DFT results

- β-Ga2O3 [C2/m], C on O's site next to F on O's site, charge 0, spin 1/2, on the O site with 3 Ga at a mean 1.91 Å and the O site with 3 Ga at a mean 1.87 Å, about C1 symmetry, nucleus: Ga with 1 C at 1.88 Å and 3 O at 1.92 to 1.99 Å, 1.88 Å from the atom with the most spin: DD-PBE0 on HSE06 geometries (remark: this charge is never the stable one) nuclear quadrupole coupling constant (NQCC) of gallium-69 -73.8 MHz, site spin magnetisation (Voronoi-cell integration) 0.009 electrons
- alpha-GaN, complex of a Ga-site vacancy and an Al-on-Ga substitution, charge 0, spin 3/2, about Cs symmetry, nucleus: Ga with 4 N at 1.92 to 1.96 Å, 1.92 Å from the atom with the most spin, mean of 2 alike, the lower in isotropic coupling's size of 2 such: DD-PBE0 on HSE06 geometries nuclear quadrupole coupling constant (NQCC) of gallium-69 8.31 MHz, site spin magnetisation (Voronoi-cell integration) -0.004 electrons
- InGaZnO<sub>4</sub> [P2/m, No. 10], Zn-site vacancy, Ga and Zn ordered in rows, charge +1, spin 1/2, about C1 symmetry, nucleus: Ga with 5 O at 1.86 to 2.07 Å, 2.88 Å from the atom with the most spin: DD-PBE0 on HSE06 geometries (remark: the state is in doubt) nuclear quadrupole coupling constant (NQCC) of gallium-69 31.1 MHz, site spin magnetisation (Voronoi-cell integration) -0.001 electrons